When Cs₂IrClBr₅ [I4mm] is calculated with HSE06 (remark: doubtful: it includes the strain energy of another functional's geometry), the formation enthalpy is -1.20 eV per atom.

We ran rSCAN on the (010) surface of GaAl2AsSb2 [Cm] (6.4 Å film) and found that its electron affinity χ is 4.91 eV.

When Ti2F3I3 [Amm2] is calculated with r²SCAN+D3(BJ), the calculated bandgap energy is 0.54 eV.

When AsNO [Cc] is calculated with r²SCAN, the cell volume per atom is 15.0 Å³ per atom.

When Y substituting for La in LaPdSi [P213] (1 in 8) is calculated with r²SCAN+SOC, the DOS near EF (about ±0.4 eV) is 0.487 states/eV per atom.

We ran PBEsol on InGa₅P₆ [Pmm2] and found that its lattice constant a is 3.891 Å, its length of lattice vector b is 11.70 Å and its c is 5.503 Å.

When the AgSbSe (010) surface [Pnma] (thickness t = 4.3 Å) is calculated with MS-B86bl, the calculated bandgap energy is 0.47 eV.

When Ba₂Al [I4/mmm] is calculated with r²SCAN, the DOS near EF (about ±0.4 eV) is 0.833 states/eV per atom.

We ran r²SCAN+SOC on a neutral Al monovacancy (site 2 of 3) in ordered CuGa₀.₅Al₁.₅ [P4̄m2] (48 atoms per supercell, pure elements as reference) (remark: doubtful) and found that its defect formation energy is 2.31 eV.

When Sr₂TeH₂ [I4/mmm] is calculated with PBEsol, the reciprocal of the direction-averaged inverse hole effective mass is 0.596 m_e, the polycrystalline shear modulus in the Voigt-Reuss-Hill approximation is 24.02 GPa, the modulus of elasticity (Hill average) is 59.86 GPa, the stiffness matrix element C11 is 93.05 GPa and the stiffness matrix element C12 is 14.41 GPa.

We ran BEEF-vdW on Pb substituting for Ta in Ta₄N₅ [I4/m] (1 of 16 replaced) (remark: doubtful: it includes the strain energy of another functional's geometry) and found that its substitutional energy is 6.96 eV.

We ran r²SCAN+D3(BJ) on a freestanding sheet of TaPdNiTe₃ [P2₁/m] (1 monolayer) and found that its formation enthalpy is -0.32 eV per atom.

When the Co₃Cu₂Al₂ (112̄0) surface [R3m] (thickness t = 3.9 Å) is calculated with PBEsol+DMFT, the largest long-lived d-shell local moment in the paramagnetic state is 1.477 μ_B, the maximum equal-time d-shell moment is 1.820 μ_B and the quasiparticle mass renormalisation is 4.130.

We ran HSE06 on the HfPdCu (110) surface [I4mm] (thickness t = 11.9 Å) and found that its workfunction is 4.38 eV.

We ran MS-PBEl on Ti₃PtSi₄ [Pm] and found that its DOS near EF (about ±0.4 eV) is 0.560 states/eV per atom.

We ran AM05 on Ta₄InC₃ [P6₃/mmc] and found that its DOS near EF (about ±0.4 eV) is 0.274 states/eV per atom.